We ran r2SCAN meta-GGA on Sc8PtAu2 [C2/m, monoclinic] and found that its density of states at the Fermi energy is 0.35 per eV per atom.

We ran r2SCAN shifted to the HSE06 gap on TeO3 [Pna2_1, orthorhombic] and found that its lowest photon energy with direct absorption coefficient α_dir ≥ 1 μm⁻¹ is 3.07 eV, its calculated energy difference ΔE (absorption onset minus band gap) is 0.38 eV, its lowest photon energy with direct absorption coefficient α_dir ≥ 10 μm⁻¹ is 3.89 eV, its direct contribution to the absorption coefficient at 589 nm is 0.00 per μm and its theoretical maximum power conversion efficiency of a 0.5 μm thick solar cell from direct absorption is 3.9 %.

We ran r2SCAN meta-GGA on YVRh2Bi2 [Pmn21] and found that its minimum vanadium–rhodium bond distance d_min is 2.34 Å, its minimum rhodium–bismuth bond distance d_min is 2.64 Å and its minimum yttrium–rhodium bond distance d_min is 2.87 Å.

We ran r2SCAN meta-GGA on Nb3W2Mo3 [Immm, orthorhombic] and found that its enthalpy of formation is -0.12 eV per atom.